DFT results

With ωB97X-D3(BJ) (ωB97X-V for some structures), we obtain for the gas-phase WH3(O)Cl + SiH4 ligand-exchange product complex before dissociation into WH4(O) and SiH3Cl (multiplicity: singlet) an entropy difference ΔS vs. free reactants (298 K, 1 bar) of -140.4 J/(mol K).

With ωB97X-D3(BJ), we obtain for the association complex formed by ScHCl2 and AlH3 in the gas phase before they exchange ligands to yield ScH2Cl and AlH2Cl (multiplicity: singlet) an entropy difference ΔS vs. free reactants (298 K, 1 bar) of -148.5 J/(mol K), an internuclear distance R(Sc–Al) of the additional bond between the two reactant fragments of 2.83 Å, a Sc-Al Mayer bond order (extra bond between the reactants) of 0.39, an internuclear distance R(H–Al) of the additional bond between the two reactant fragments of 1.72 Å, a H-Al Mayer bond order (extra bond between the reactants) of 0.48 and an overall charge on the first reactant's atoms by Hirshfeld (stockholder) partitioning of 0.03 e.

With ωB97X-D3(BJ), we obtain for the encounter complex in the gas-phase protolytic reaction of MoO2F2 with H2O2 yielding MoO2(OOH)F and HF (multiplicity: singlet) an entropy difference ΔS vs. free reactants (298 K, 1 bar) of -158.0 J/(mol K) and an overall charge on the first reactant's atoms by Hirshfeld (stockholder) partitioning of -0.14 e.

With ωB97X-D3(BJ), we obtain for the reactant complex of the gas-phase abstraction Cu(P(CH3)3)(acac) + NH2 → Cu(P(CH2)(CH3)2)(acac) + NH3 (doublet; acac: acetylacetonate) an entropy difference ΔS vs. free reactants (298 K, 1 bar) of -154.6 J/(mol K), an internuclear distance R(Cu–N) of the additional bond between the two reactant fragments of 1.89 Å, a Cu-N Mayer bond order (extra bond between the reactants) of 0.88, an overall charge on the first reactant's atoms by Hirshfeld (stockholder) partitioning of 0.35 e and a summed atomic spin populations Σρ_spin of the reactant 1 fragment of 0.78.

With ωB97X-D3(BJ), we obtain for the reactant complex of the gas-phase abstraction Rh(EtCp)(chd) + OH → Rh(cyclo[C(CH2CH2)CHCHCHCH])(chd) + H2O (doublet; chd: 1,3-cyclohexadiene) an entropy difference ΔS vs. free reactants (298 K, 1 bar) of -139.3 J/(mol K), an internuclear distance R(Rh–O) of the additional bond between the two reactant fragments of 2.12 Å, a Rh-O Mayer bond order (extra bond between the reactants) of 0.67, an overall charge on the first reactant's atoms by Hirshfeld (stockholder) partitioning of 0.34 e and a summed atomic spin populations Σρ_spin of the reactant 1 fragment of 0.86.

With ωB97X-D3(BJ), we obtain for the reactant complex of the gas-phase protolysis SiCl(CH3)2(OH) + H2O → SiCl(CH3)(OH)2 + CH4 (singlet) an entropy difference ΔS vs. free reactants (298 K, 1 bar) of -128.3 J/(mol K) and an overall charge on the first reactant's atoms by Hirshfeld (stockholder) partitioning of -0.06 e.

With ωB97X-D3(BJ), we obtain for the product complex of the gas-phase protolysis Ir(Me-amd)(CO)2 + HI → IrI(CO)2 + HMe-amd (singlet; HMe-amd: N,N'-dimethylacetamidine, Me-amd: N,N'-dimethylacetamidinate) an entropy difference ΔS vs. free reactants (298 K, 1 bar) of -147.0 J/(mol K) and an overall charge on the first reactant's atoms by Hirshfeld (stockholder) partitioning of 0.17 e.

With ωB97X-D3(BJ), we obtain for the product complex of the gas-phase protolysis Si(NH2)3(OCH3) + NH3 → Si(NH2)4 + CH3OH (singlet) an entropy difference ΔS vs. free reactants (298 K, 1 bar) of -143.7 J/(mol K) and an overall charge on the first reactant's atoms by Hirshfeld (stockholder) partitioning of -0.06 e.